* SnAg₃ (space group No. 139), (1 1 2) face, SnAg3 termination above SnAg3: DFT-r2SCAN out-of-plane displacement of outer silver atoms (positive away from the slab centre) -0.01 angstrom, out-of-plane displacement of outer tin atoms (positive away from the slab centre) 0.12 angstrom
* huanghoite-(Ce) (BaCeC₂O₆F), (101̄4) face, O termination above 2 O (out of CO₂), half a layer of C, C (out of CO₂), 2 O, F and O: r2SCAN+U out-of-plane displacement of outer oxygen atoms (positive away from the slab centre) -1.45 angstrom
* CuAgGa4 (space group P4/mmm), (001) surface, ending in half a plane of Ag over 2 Ga: DFT-r2SCAN out-of-plane displacement of outer silver atoms (positive away from the slab centre) -0.45 angstrom
* CuAgS (space group No. 62), (0 0 1) face, Cu termination above Ag: DFT-r2SCAN out-of-plane displacement of outer copper atoms (positive away from the slab centre) -1.06 angstrom
* YNiGe2 (space group Cmcm), (010) surface, ending in Ge over Y: DFT-r2SCAN out-of-plane displacement of outer germanium atoms (positive away from the slab centre) -0.09 angstrom
* orthorhombic MgGeN₂, (1 0 0) face, N termination above MgGeN: DFT-r2SCAN out-of-plane displacement of outer nitrogen atoms (positive away from the slab centre) -0.02 angstrom
* GeAs4Se7 (space group P-3m1), (10-12) surface, ending in half a plane of GeSe over AsSe: r2SCAN+rVV10 out-of-plane displacement of outer selenium atoms (positive away from the slab centre) -0.04 angstrom, out-of-plane displacement of outer germanium atoms (positive away from the slab centre) -0.07 angstrom
* Ga₂Ba₂SiO₇ (space group No. 4), (1 0 0) face, half a layer of Ba termination above O: DFT-r2SCAN out-of-plane displacement of outer barium atoms (positive away from the slab centre) -0.44 angstrom
* W₂Ag₂O₇ (space group No. 2), (1 0 0) face, O termination above O and O: DFT-r2SCAN out-of-plane displacement of outer oxygen atoms (positive away from the slab centre) -0.09 angstrom
* Bi₃SbSe₃ (space group No. 11), (0 0 1) face, BiSe₂ termination above 2 Bi: r2SCAN+rVV10 out-of-plane displacement of outer bismuth atoms (positive away from the slab centre) -0.06 angstrom
* KTe3O6F (space group R-3), (10-11) surface, ending in O over Te2O2F: DFT-r2SCAN out-of-plane displacement of outer oxygen atoms (positive away from the slab centre) -0.15 angstrom
* Zn₂CuLa (space group No. 63), (0 1 0) face, La termination above 2 Zn: DFT-r2SCAN out-of-plane displacement of outer lanthanum atoms (positive away from the slab centre) -0.01 angstrom